First-principles data

1. Zr2HfNaO6 (space group Cm): SevenNet-0 (machine-learned potential) isotropic shear modulus μ (Hill approximation) 41.48 GPa, VRH-averaged elastic modulus E 112.0 GPa, Γ-point frequency of the computational cell's topmost phonon branch 484.7 cm⁻¹, Poisson's ratio (Voigt–Reuss–Hill average) 0.350, speed of sound (longitudinal, polycrystalline) 5.477 km s⁻¹, polycrystalline shear wave velocity 2.633 km s⁻¹
2. MoWV6 (space group Amm2), Mn_{Mo} defect, 1 out of 4: HSE06 hybrid DFT average DOS within approximately ±0.4 eV of the Fermi level 0.858 states/eV per atom
3. Ti3Cu2Ga (space group P4/mmm), (110) surface, 7.9 Å film: HSE12s calculated bandgap energy 0.00 eV
4. Pt3CaB (space group P-6m2), Ga_{B} defect, 1 out of 6: PET-OMAD-S (machine-learned potential) energy of substitution 0.02 eV
5. CaPd7 (space group Fm-3m), neutral Ca vacancy, 32-atom cell: HSE06 hybrid DFT average DOS within approximately ±0.4 eV of the Fermi level 0.904 states/eV per atom
6. IrCo2MoTi2Si3 (space group Pm): r2SCAN meta-GGA formation energy per atom -0.71 eV/atom
7. BaCoSi2 (space group Pmmn), (100) surface, 3.9 Å film: HSE06 hybrid DFT (remark: doubtful: it includes the strain energy of another functional's geometry) surface energy per unit area 1.05 J m-2
8. Ni2BaP4 (space group I4/mmm): SOGGA mean atomic volume 16.9 Å³/atom
9. Sn2W2S7Se (space group Cm), neutral Se_{Sn} defect (next to 5 S and 1 Se), 36-atom supercell, referenced to the pure elements: HSE06 hybrid DFT (remark: doubtful: it includes the strain energy of another functional's geometry) E_form 1.82 eV
10. CdHgS2 (space group P-4m2), (100) surface, 18.6 Å film: DFT-LDA valence band maximum below the vacuum level 5.74 eV
11. LaNa2SbTe4 (space group P2/m): r2SCAN meta-GGA bulk modulus B0 30 GPa
12. Pd2Ti (space group I4/mmm), In_{Pd} defect, 1 out of 18: rVV10 (remark: doubtful: it includes the strain energy of another functional's geometry) energy of substitution 0.04 eV
13. Ir2Y5 (space group C2/c): DFT (PBEsol) average DOS within approximately ±0.4 eV of the Fermi level 0.988 states/eV per atom
14. Ti2Se3 (space group P21/m), neutral Ti_{i} defect, supercell size: 30 atoms, chemical potential limit: Se-rich: DFT (PBEsol) E_form 1.70 eV
15. Zn3CdSe2Te2 (space group R3m): optB86b-vdW calculated largest Eg near the Fermi energy 0.447 eV, calculated highest occupied to lowest unoccupied eigenvalue gap 0.447 eV
16. Ta2SrBa5N6 (space group Amm2): r2SCAN meta-GGA formation energy per atom -1.03 eV/atom